| formula | case | method | remark | log10 k_des (s⁻¹) at 200 °C | log10 k_des (s⁻¹) at 300 °C | log10 k_des (s⁻¹) at 400 °C |
|---|---|---|---|---|---|---|
| AlH2F on Al/Ni-terminated NiAl(110) | - | detailed balance with unit sticking on RPBE//rev-vdW-DF2 | the same calculation in rev-vdW-DF2 missed its lab check on binding energies | 2.8 | 5.3 | 7.0 |
| EtCpH adsorbed on Ni/Si-terminated NiSi(010) (axes b < a < c) | EtCpH: 1-ethylcyclopentadiene | detailed balance with unit sticking on optB88-vdW//rev-vdW-DF2 | the same calculation in rev-vdW-DF2 missed its lab check on binding energies | -5.4 | -1.1 | 1.8 |
| MoOI adsorbate on Mo(111) | - | detailed balance with unit sticking on r2SCAN+rVV10//rev-vdW-DF2 | the same calculation in rev-vdW-DF2 missed its lab check on binding energies | -59.8 | -46.1 | -36.6 |
| MoO2Cl2 on (110)-oriented tetragonal MoSi2 with a mixed Mo/Si terminating layer | - | detailed balance with unit sticking on RPBE//rev-vdW-DF2 | the same calculation in rev-vdW-DF2 missed its lab check on binding energies | -1.2 | 2.2 | 4.6 |
| adsorbed H2O on the silicon-terminated (210) surface of HfSi (indexed with b < c < a) | - | detailed balance with unit sticking on r2SCAN+rVV10//rev-vdW-DF2 | the same calculation in rev-vdW-DF2 missed its lab check on binding energies | 4.3 | 6.1 | 7.4 |
| AlH(CH3)I on the γ-TiAl(110) surface terminated by Al | - | detailed balance with unit sticking on r2SCAN+rVV10//rev-vdW-DF2 | the same calculation in rev-vdW-DF2 missed its lab check on binding energies; some starts fell apart, so it may be short-lived; the slab's lower magnetic state isn't used | -3.8 | -0.1 | 2.5 |
| Zn(C2H5)F adsorbate on W(110) | - | detailed balance with unit sticking on optB88-vdW//rev-vdW-DF2 | the same calculation in rev-vdW-DF2 missed its lab check on binding energies; an adsorbate has partly split | -6.2 | -2.4 | 0.3 |
| CH3OH adsorbed on the (110) facet of Mo3Si with Si as the terminating layer | - | detailed balance with unit sticking on optB88-vdW//rev-vdW-DF2 | the same calculation in rev-vdW-DF2 missed its lab check on binding energies | 8.9 | 10.2 | 11.0 |